Simulation summary

orthorhombic ordered Mo0.5W0.5Si2 (space group Cmmm) / PET-OMat-S (machine-learned potential) / E_form -0.4 eV/atom